the reactant complex of the gas-phase protolysis ScCl3 + HI → ScCl2I + HCl, singlet
functional: ωB97X-D3(BJ)
entropy relative to the separated reactants at 298 K and 1 bar: -117.4 J/(mol K)
Hirshfeld fragment charge (first reactant): -0.33 e

the aqueous reaction H3PO4 + SiF(OH)(OSiH3)2 → SiF(OH)(OSiH3)(OP(O)(OH)2) + SiH3(OH), undissociated molecules at 1 mol/L in pure water, no explicit solvent
functional: ωB97M-V/SMD//B3LYP-D4
remark: checked against only a few measurements
G(products) − G(reactants) at 25 °C: 14.8 kJ mol⁻¹
electronic energy difference ΔE_el (products minus reactants): 8.7 kJ mol⁻¹

one F atom on free-standing graphene with a six-atom hole (one ring) whose 6 rim atoms each carry one H
functional: HSE06-D3(BJ) on r2SCAN+rVV10 geometries
remark: r2SCAN+rVV10 missed the one such barrier measured; the top is no saddle, but the path's highest minimum; only between two bound sites, not for getting free; partly strain, at r2SCAN+rVV10's lattice constant
energy barrier for passing through the sheet from the landing site: 0.00 eV

gold [Fm-3m], Mn substituting for Au at the unstable stacking fault for 1/6[11-2] slip on (111)
functional: DFT-r2SCAN
μ(Mn) at the nearest site to the fault plane: 4.35 μ_B
μ(Mn) far from the fault: 4.33 μ_B

amorphous Ta₂O₅ with 4.7×10¹⁴ OH/cm², reaction [C2H3O2]* + Ru(tmm)(CO)3 → [C2H3O2]Ru(tmm)(CO)2* + CO (Ru(tmm)(CO)3 = tricarbonyl(trimethylenemethane)ruthenium) at a full inhibitor layer of acetic acid (bound by AcOH + OH* → C2H3O2* + H2O; 3.9 per nm²), supercell area of 1.27 nm²
functional: r2SCAN+rVV10
remark: not checked against measurements; from a constrained structure, not a true saddle; one patch of a glass that a learned potential made; the slab has a lower form
transition-state energy referenced to the reactants at infinite separation: 1.13 eV
transition-state energy relative to the adsorbed state: 2.01 eV

Al single atom on pristine 1H-phase NbS₂ monolayer, free-standing
functional: r2SCAN+rVV10 on rev-vdW-DF2 geometries
remark: this method missed its lab check; noisy, as this method makes the sheet falsely magnetic
depth of the deepest binding site below the free-atom energy (positive if bound): 3.76 eV
relative energy of the permeation transition state (reference: isolated atom): -0.60 eV

the asymmetric 83° grain boundary (-7 -3 2)/(1 -3 2) in θ-CuAl2
functional: PBEsol + Landauer transport
remark: the same calculation in r2SCAN missed its lab check on pure metals' clean boundaries; a form of nearly equal energy has another resistance
specific resistance (resistance × area): 0.688 fΩ m²
mean reflection coefficient for electrons arriving from the (-7 -3 2) grain: 39.7 %
mean reflection coefficient for electrons arriving from the (1 -3 2) grain: 40.7 %
specific Landauer conductance (per unit area): 0.5844 ×10¹⁵ S/m²

α-quartz SiO2 [P3221], vacancy of O, net spin 0 μB at charge +2 and 1 μB at charge +1
functional: DFT-r2SCAN
remark: one charge is never the lowest (negative U); other motions may carry the capture; the carrier changes its orbital on the way; one vibration describes it poorly; such barriers missed their lab check, and real ones can be far lower
Marcus-theory energy barrier to electron capture, initial charge +2: 0.33 eV

reaction of the F⁻ anion with Si(OH)₃–NHBH₂ (model compound for SiBN) that cleaves the Si–N linkage in water, 3 additional explicit water molecules, 1 M etchant, associative mechanism
functional: ωB97M-V/C-PCM//B3LYP-D4
remark: this method missed its lab check
reactant-complex free energy at 25 °C, referenced to the free reactants: 1.7 kJ mol⁻¹
relative Gibbs energy of TS1 (Si-F formation, 25 °C, separated reactants taken as zero): 37.3 kJ mol⁻¹
ΔG of the adduct intermediate with respect to the separate reactants at 25 °C: 22.3 kJ mol⁻¹
G_rel of transition state 2 (H transfer and Si–N bond rupture, 25 °C, zero at the isolated reactants): 84.2 kJ mol⁻¹
relative free energy of the product complex (PC) at 25 °C, with the sum of the isolated reactants set to zero: -20.0 kJ mol⁻¹

aluminum [Fm-3m], under uniaxial tension along [211], all other stress components relaxed
functional: DFT-r2SCAN
remark: past the first instability in r2SCAN
shortest Al–Al bond length at peak stress among bonds present in the unstrained crystal: 2.75 Å
longest Al–Al bond length at peak stress (bonds as defined in the unstrained crystal): 3.18 Å

gaseous Co(O2CH), name: (formato)cobalt
functional: binary-encounter-Bethe (BEB) theory on Hartree-Fock orbitals with an ωB97M-V threshold
remark: not checked against measurements; Hartree-Fock's electronic state may differ from DFT's
k_ion (Maxwellian electrons, k_BT = 2 eV): 3.8e-16 m³/s
k_ion (Maxwellian electrons, k_BT = 3 eV): 2.1e-15 m³/s
k_ion (Maxwellian electrons, k_BT = 5 eV): 1e-14 m³/s
k_ion (Maxwellian electrons, k_BT = 10 eV): 4.8e-14 m³/s

reaction TaCp(NH)(CO)* → TaCpN(CO)* + H* on N-terminated ε-TaN(10-11)
functional: r2SCAN+rVV10//rev-vdW-DF2
remark: this method puts whole depositions too far uphill
ΔE_rxn (species adsorbed separately): -0.29 eV

gaseous Ir(hfac)(C2H4)2, name: bis(ethylene)(hexafluoroacetylacetonato)iridium
functional: PBE0-D3(BJ)//ωB97X-D3(BJ)
remark: not checked against measurements
vertical ionization energy: 7.83 eV
adiabatic ionisation potential (AIP): 7.66 eV
EA_v: 1.47 eV
AEA: 1.91 eV
VDE (anion): 2.22 eV

HfO2/SiO2 on Si0.75Ge0.25(001) strained to Si, Si atom (bonded to 2 Ge at 2.40 Å and 1 Si at 2.40 Å; 0.0 Å from the defect's centre; 0.3 Å into the Si0.75Ge0.25 from the Si0.75Ge0.25/SiO2 interface at the channel's lower face) at a Si dangling bond (backed by two Ge and one Si) (charge -1; 0.3 Å into the Si0.75Ge0.25 from the Si0.75Ge0.25/SiO2 interface at the channel's lower face) in a stack
functional: PBEsol ΔSCF on HSE06 geometries
remark: atoms' shifts narrowly missed their lab check; one small model of the interface; the alloy is an ordered stand-in; the frozen core made Si's shifts 12% too large in test molecules
change in the same atom's Si 2p binding energy on introducing the defect: -1.11 eV
Si 2p ΔBE, initial-state part (with defect minus without, same atom): -0.90 eV
final-state term of ΔE_B(Si 2p) relative to the same atom in the defect-free model: -0.21 eV

Mn in place of one Mo atom 4.4 Å below the Mo(110) surface
functional: BEEF-vdW on rescaled rev-vdW-DF2 geometries
remark: the same calculation in rev-vdW-DF2 missed its lab check on pure metals
substitution energy relative to an isolated Mn atom and bulk Mo: -2.87 eV

bare TiSi₂ (C54) (001), reaction HfCp(NMe2)3 → Hf(C5H5)(NMe2)2* + NMe2* (HfCp(NMe2)3 = (cyclopentadienyl)tris(dimethylamido)hafnium), 1.57 nm² supercell, gas pressure 10 Pa
functional: transition-state theory on optB88-vdW//r2SCAN+rVV10
remark: r2SCAN+rVV10 missed its lab check on sticking probabilities; a higher saddle may lie on the way; other bonds change too; the slab has a lower form
log10 of the reverse rate constant in s⁻¹ at 250 °C: 9.7

bare (111)-oriented rhodium surface, surface Rh atom (bonded to 9 Rh, and to N of the adsorbate; 0.1 Å above the adsorbate-free surface's top heavy atom) beside intact adsorbed aniline, at a coverage of 1.01/nm²
functional: r2SCAN ΔSCF on r2SCAN+rVV10 geometries
remark: its lab check passed, but had no case like this
binding energy of the Rh 3d5/2 photoemission line (zero at the Fermi level, calibrated using one measured line): 307.11 eV
Rh 3d5/2 binding energy shift relative to the substrate peak: -0.11 eV
initial-state part of BE(Rh 3d5/2) − BE(substrate Rh 3d5/2): -0.26 eV
relaxation contribution to the Rh 3d5/2 chemical shift with respect to the substrate peak: 0.15 eV

transition state in the aqueous cleavage of the Si-O bond of Si(CH3)3-OSi(OH)3 (a cluster model of a silylated oxide or low-k film) by water (helped by F⁻), 3 further explicit waters, etchant at 1 mol/L, direct path with no adduct; at this point: Si-O forms, Si-O breaks and H transfer
functional: B3LYP-D4/C-PCM
silicon–oxygen separation along the bond to the leaving group: 2.306 Å
imaginary-mode frequency ν_i (magnitude): 99 1/cm
d(Si–O) of the forming bond: 1.814 Å
attack angle relative to the bond to the leaving group: 176 deg

Mo at the Rh(111)/α-Al₂O₃(0001) coincidence interface with Al-terminated α-Al₂O₃, areal solute density 1/0.75 nm⁻², commensurate 3:1 surface cells, θ = 30°, ε(Al₂O₃) = -2.2%, -2.2%
functional: RPBE
remark: not checked against measurements; an idealized interface, with no sites tried inside the Al2O3; the cell's two interfaces act on each other across the thin layer
lowest segregation energy, referenced to a substitutional site in bulk Rh (negative values favour segregation): -0.29 eV

cubic diamond (Fd-3m) with 1.56% substitution of C by N (dopant density 2.8×10²¹ cm⁻³), ordered doping, neutral 3m-symmetry centers, lattice parameters constrained to undoped r2SCAN values, excluding spin-orbit coupling
functional: LAK on r2SCAN geometries
remark: not checked against measurements
spin magnetic moment per dopant atom: 1 μ_B
N local moment: 0.18 μ_B
magnetic moment on the neighbours of N: 0.42 μ_B

clean C54-type TiSi₂(001) in comparison with amorphous SiO₂ at a surface OH concentration of 4.1 per nm², initial uptake of MoCl5 after the inhibitor pyridine (100 Pa; a layer with a one-molecule gap in each cell wherever it stays), precursor gas at 10 Pa
functional: transition-state theory on optB88-vdW//r2SCAN+rVV10 (no better than guessing on published processes)
remark: r2SCAN+rVV10 missed its lab check on sticking probabilities; first steps on ideal surfaces, not a film's selectivity; one patch of a glass that a learned potential made; the slab has a lower form; this approach missed its lab check on selectivity; uptake on SiO2 may be too low; uptake on TiSi2(001) is rough
lg of the uptake rate on TiSi₂(001) relative to that on SiO₂, at 250 °C: 0.0
lg of the uptake rate on TiSi₂(001) relative to that on SiO₂, at 400 °C: 0.4
lg of the uptake rate on TiSi₂(001) relative to that on SiO₂, at 550 °C: 1.0

the gas-phase reaction SiCl3(CH2CH2CH3) + Si(CH3)(OSiH3)3 → SiCl2(CH3)(CH2CH2CH3) + SiCl(OSiH3)3, second reactant: a molecular model of a methyl; surface modeled: a low-k organosilicate
functional: transition-state theory with Eckart tunneling on ωB97M-V//ωB97X-D3(BJ)
remark: not checked against measurements
log10 P_rxn (per collision, T = 100 °C, high-pressure limit): -45.6
log10 P_rxn (per collision, T = 200 °C, high-pressure limit): -37.6
log10 P_rxn (per collision, T = 300 °C, high-pressure limit): -32.4
log10 P_rxn (per collision, T = 400 °C, high-pressure limit): -28.7

bare Ru(0001) versus methylated amorphous SiO₂ (a model of SiOCH), with 2.8 Si-CH₃ and 1.4 OH per nm², initial uptake of tricarbonyl(trimethylenemethane)ruthenium after the inhibitor benzaldehyde (100 Pa; a full layer wherever it stays), precursor gas at 10 Pa
functional: transition-state theory on rev-vdW-DF2//r2SCAN+rVV10 (no better than guessing on published processes)
remark: this method missed its lab check on sticking probabilities; first steps on ideal surfaces, not a film's selectivity; one patch of a glass that a learned potential made; the limits are for a further step that takes 1 s or no time; the slab may have a lower form; this approach missed its lab check on selectivity; uptake on Ru(0001) may be too high; uptake on SiOCH is rough
lower bound on the orders of magnitude by which uptake is faster on Ru(0001) than on SiOCH at 250 °C: -6.6
lower bound on the orders of magnitude by which uptake is faster on Ru(0001) than on SiOCH at 350 °C: -5.7
upper limit of the common logarithm of the uptake rate on Ru(0001) divided by that on SiOCH, 250 °C: -4.3
upper limit of the common logarithm of the uptake rate on Ru(0001) divided by that on SiOCH, 350 °C: -1.5

bixbyite indium oxide [Ia-3], substitutional Zn on the In site complexed with a vacant In site, charge -1, spin 1/2, on the In site with 6 O at a mean 2.18 Å and the In site with 6 O at a mean 2.19 Å, about C1 symmetry, nucleus: Zn with 5 O at 2.04 to 2.17 Å, part of the defect, 2.73 Å from the atom with the most spin
functional: DFT-HSE06
remark: the isotropic part lacks core polarization
⁶⁷Zn HFC tensor eigenvalue of least magnitude: -1.56 MHz
⁶⁷Zn HFC tensor eigenvalue of intermediate magnitude: -2.39 MHz
principal component of A(⁶⁷Zn) with the largest absolute value: -2.51 MHz